Computed values

| Formula | Space group | Case | Method | Remark | Result |
|---|---|---|---|---|---|
| OSrTeZn | P2_1 | - | HSE | - | calculated widest gap near the Fermi level 2.745 eV; calculated gap between filled and empty levels 2.745 eV |
| MgMo2Si2 | P4/mbm | (100) surface, 13.2 Å film | TM | doubtful: it includes the strain energy of another functional's geometry | surface energy 2.85 J/m2 |
| As2Ga6PSb3 | P3m1 | neutral antimony-on-arsenic antisite defect (SbAs) (site 1 of 2), 36-atom cell | HISS | - | calculated widest gap near the Fermi level 0.333 eV; calculated gap between filled and empty levels 0.333 eV |
| Al3GaIn2P6 | Pm | - | DD-r2SCANH | - | calculated widest gap near the Fermi level 2.395 eV; calculated gap between filled and empty levels 2.395 eV |
| Sc4As2SbSe | P2/m | - | r²SCAN | - | lattice constant a 6.864 Å; lattice constant b 3.937 Å; lattice constant c 6.838 Å; density 5.051 g/cm³; mean distance to the nearest neighbour 2.755 Å; mean distance from Sb to its 6 nearest neighbours 2.872 Å |
| S4Sb6Se2Te3 | Cm | 2D sheet, 1 layer | r2SCAN+D3(BJ) | - | cleavage energy 0.30 J/m2 |
| MAX-phase CGaNb2 | - | aluminum dopant on a gallium site (AlGa), 1 in 8 | HSE | - | substitution energy 0.07 eV |
| Cs2LiCrBr6 | P-3m1 | (10-10) surface, 19.3 Å film | HSE | - | electron affinity 3.41 eV |